compound	symmetry	theory	result
CrPd4Pt3	Immm	r2SCAN	magnetic moment per atom 0.00 Bohr magnetons per atom
MgSc₂S₃ (magnesium scandium sulfide)	P-3m1, No. 164	r2SCAN	Re ε_r at 633 nm wavelength 1.1; imaginary part of the relative permittivity at 633 nm 12
C₉H₁₄CdKN₃O₁₀	P-1, No. 2	r2SCAN+rVV10	effective mass of electrons 17.00 m_e
Ca2MnRh3Ge4	P-4m2	r2SCAN	shear elastic modulus 31.3 GPa; Young modulus 85.7 GPa; transverse contraction ratio 0.37; density 6.75 g cm⁻³; inverse volume compressibility 108 GPa; universal elastic anisotropy index 0.47
Ca3La2Ru2	C2/m	r2SCAN	number of 5d electrons per lanthanum atom in filled states 2.4; normalized first moment of the occupied La 5d projected density of states about E_F -1.71 eV; number of 4f electrons per lanthanum atom in filled states 0.3; normalized first moment of the occupied La 4f projected density of states about E_F -1.49 eV; number of 4d electrons per ruthenium atom in filled states 7.7; normalized first moment of the occupied Ru 4d projected density of states about E_F -1.66 eV
Ba-Mg-Bi compound Ba₂Mg₂Bi₃	C2/m, No. 12	r2SCAN+rVV10	elastic stiffness constant C44 27.7 GPa; elastic stiffness constant C55 24.8 GPa; elastic stiffness constant C66 18.1 GPa; elastic stiffness constant C15 -6.7 GPa; elastic stiffness constant C25 3.4 GPa; elastic stiffness constant C35 -1.2 GPa
Zr₃CP	Cmcm, No. 63	r2SCAN	interband ε_2 at 0.5 eV 34; interband ε_2 at 0.75 eV 29; interband ε_2 at 1 eV 32; interband ε_2 at 1.25 eV 28; interband ε_2 at 1.5 eV 25; interband ε_2 at 2 eV 18
Mg2ZrRh	P4mm	r2SCAN	interband ε_2 at 3 eV 17; interband ε_2 at 5 eV 7.2
GdAl3C3	P63/mmc	r2SCAN	magnetic moment per atom 1.00 Bohr magnetons per atom
SrZnP₂ (strontium zinc phosphide)	Pnma, No. 62	r2SCAN	elastic stiffness constant C44 32.7 GPa; elastic stiffness constant C55 37.6 GPa; elastic stiffness constant C66 35.1 GPa
Na₂SrCeF₈ (sodium strontium cerium fluoride)	I-4m2, No. 119	r2SCAN	E_hull 0.0 meV per atom; cohesive energy of the solid 5.00 eV/atom; density 4.13 g cm⁻³
SiTeS	P2₁/c, No. 14	r2SCAN+rVV10	shear elastic modulus 6.9 GPa; Young modulus 17.8 GPa; transverse contraction ratio 0.29; density 3.57 g cm⁻³; inverse volume compressibility 13.8 GPa; universal elastic anisotropy index 12
Li₂ZrN₂ (lithium zirconium nitride)	P-3m1, No. 164	r2SCAN	elastic stiffness constant C11 372 GPa; elastic stiffness constant C12 69.6 GPa; elastic stiffness constant C13 57.3 GPa; elastic stiffness constant C33 216 GPa; elastic stiffness constant C44 110 GPa; elastic stiffness constant C14 -21.7 GPa
Li₄ReO₅ (lithium rhenium oxide)	P-1, No. 2	r2SCAN shifted to the HSE06 gap	real part of the refractive index at 589 nm with the electric field 51° off the b axis 1.94; real part of the refractive index at 589 nm with the electric field 39° off the b axis 2.21; n (λ = 589 nm, E at 17° to a) 2.60
CaYRh2	P4/mmm	r2SCAN	unscreened Drude plasma energy 5.87 eV; unscreened plasma energy (minimum over polarisation directions) 5.82 eV; lowest-energy plasmon 10.55 eV; plasmonic figure of merit −ε′/ε″ at 633 nm 0.60; fraction of incident sunlight absorbed by an opaque specimen 38 %; VLT (10 nm film) 42 %
NaNiF4	P21/c	r2SCAN+U	effective mass of electrons 9.60 m_e
Sc-Co-Ga compound ScCo₄Ga₃	P4/mmm, No. 123	r2SCAN	400–700 nm absorption cross section per volume of a sphere in water in the small-particle limit 13 μm²/μm³; 700–1350 nm absorption cross section per volume of a sphere in water in the small-particle limit 5.3 μm²/μm³
Mg-Rh-Ag compound Mg₂RhAg	P4/mmm, No. 123	r2SCAN	electronic DOS at the Fermi energy 0.34 per eV per atom
Fe-Rh compound Fe₃Rh₅	Cmmm, No. 65	r2SCAN	ħω_p 4.41 eV; rms band velocity at the Fermi level 3.97 ×10⁵ m/s; ρ_0 × λ 11.6 ×10⁻¹⁶ Ω m²; smallest principal plasma frequency 4.17 eV; Drude plasma energy (maximum over directions) 4.55 eV; ρλ product along the best axis 11.0 ×10⁻¹⁶ Ω m²
Ti₄Sb (titanium antimonide)	Imma, No. 74	r2SCAN	ħω_p 1.99 eV; rms band velocity at the Fermi level 1.85 ×10⁵ m/s; ρ_0 × λ 25.9 ×10⁻¹⁶ Ω m²; smallest principal plasma frequency 1.86 eV; Drude plasma energy (maximum over directions) 2.08 eV; ρλ product along the best axis 25.1 ×10⁻¹⁶ Ω m²
KBaUBr6	P-31c	r2SCAN+U	E_hull 56 meV per atom; density 3.94 g cm⁻³
Pd₆InO₈ (palladium indium oxide)	Fm-3m, No. 225	r2SCAN	E_form -0.81 eV/atom
TiTaRh	C2/m	r2SCAN	unscreened Drude plasma energy 4.72 eV; unscreened plasma energy (minimum over polarisation directions) 3.94 eV; lowest-energy plasmon 16.18 eV; fraction of incident sunlight absorbed by an opaque specimen 40 %; VLT (10 nm film) 17 %; hyperbolic bandwidth 0.00 eV
Sr-Zr-Pt-Ga compound Sr₂ZrPt₄Ga₃	P-4m2, No. 115	r2SCAN	number of 4p electrons per gallium atom in filled states 2.4; normalized first moment of the occupied Ga 4p projected density of states about E_F -3.16 eV